DFT results

When V3Mn6ZnCd2 (Cmmm) is calculated with DFT-PBEsol (remark: doubtful), the formation energy per atom is 0.06 eV per atom. When BeLi₂GeSe₄ (I-4) is calculated with PET-OMAD-S (machine-learned potential), the formation energy per atom is -0.79 eV per atom. We ran PET-MAD-S 1.6+D3(BJ) (machine-learned potential) on ZnCdRb₂As₂ (P-6m2) and found that its formation energy per atom is -0.53 eV per atom. We ran DFT-PBEsol on Zn₂CdMgO₄ (Cmmm) and found that its formation energy per atom is -1.62 eV per atom. We ran PET-OMat-S (machine-learned potential) on Zn₂Cd₂MgS₅ (Imm2) and found that its formation energy per atom is -0.86 eV per atom. When AlBaF₆ (Fm-3m) is calculated with WC, the formation energy per atom is -3.12 eV per atom. We ran DFT (LDA) on La2AlCd (P4/mmm) and found that its formation energy per atom is -0.33 eV per atom. We ran hybrid DFT (HSE06) on TiPbF₆ (Fm-3m) and found that its formation energy per atom is -3.20 eV per atom. We ran DFT (r2SCAN) on magnesium indium oxide (R3m) and found that its formation energy per atom is -2.13 eV per atom. When BeNaSb (P4/nmm) is calculated with DFT-PBEsol, the formation energy per atom is -0.15 eV per atom. We ran DFT-PBEsol on Mo₄TaNb (Cmmm) and found that its formation energy per atom is -0.14 eV per atom. We ran DFT-PBEsol on Al₃CuRuPt (Pmm2) and found that its formation energy per atom is -0.22 eV per atom. We ran DFT (LDA) on Al₂AsSb (P-4m2) and found that its formation energy per atom is -0.28 eV per atom. We ran hybrid DFT (HSE06) on Ir₂Ti₂Eu (I4/mmm) and found that its formation energy per atom is -0.75 eV per atom. We ran DFT-PBEsol on GaAl2Sb3 (P31m) and found that its formation energy per atom is -0.11 eV per atom. When Ga₂Fe (Fddd) is calculated with r²SCAN+rVV10, the formation energy per atom is 0.06 eV per atom. When CaNiPb (P4/nmm) is calculated with DFT (LDA), the formation energy per atom is -0.36 eV per atom. We ran MACE-MPA-0+D3(BJ) (machine-learned potential) on magnesium metastannate (Cmcm) and found that its formation energy per atom is -2.21 eV per atom. When PtRuMoNb (Pmmm) is calculated with DFT (LDA) (remark: doubtful: it includes the strain energy of another functional's geometry), the formation energy per atom is -0.33 eV per atom. When Sc₂AgAsSe₂ (I-4m2) is calculated with DFT (r2SCAN), the formation energy per atom is -1.14 eV per atom. We ran DFT (LDA) on In2GaAlSb3As (P1) (remark: doubtful: it includes the strain energy of another functional's geometry) and found that its formation energy per atom is -0.15 eV per atom. When IrNaF₆ (R-3) is calculated with SCAN+rVV10 (remark: doubtful: it includes the strain energy of another functional's geometry), the formation energy per atom is -2.01 eV per atom. We ran rev-vdW-DF2 on ScZrRh2 (Fm-3m) and found that its formation energy per atom is -0.90 eV per atom. We ran MS2 on Pd₃Cs₂Se₄ (Fmmm) (remark: doubtful: it includes the strain energy of another functional's geometry) and found that its formation energy per atom is -0.80 eV per atom. We ran DFT (r2SCAN) on CuScMgTe₃ (P2₁/m) and found that its formation energy per atom is -0.89 eV per atom. When NbRuBi (F-43m) is calculated with DFT-PBEsol, the formation energy per atom is -0.05 eV per atom. We ran hybrid DFT (HSE06) on InAgCoSe₃ (Cm) (remark: not the ground state) and found that its formation energy per atom is -0.61 eV per atom. We ran vdW-DF3-opt2 on Zr₃GaSc₂N₆ (C2/m) and found that its formation energy per atom is -1.71 eV per atom. When RbCsSe (P4/nmm) is calculated with hybrid DFT (HSE06), the formation energy per atom is -1.14 eV per atom. When Ga₂In₂PSb₃ (Cm) is calculated with DFT (LDA), the formation energy per atom is -0.15 eV per atom. We ran N12 on Mn2RuC6As6 (P-31m) and found that its formation energy per atom is 1.38 eV per atom. When Ag₂Ba₂IBr₅ (Cm) is calculated with PET-OMat-S (machine-learned potential), the formation energy per atom is -1.53 eV per atom.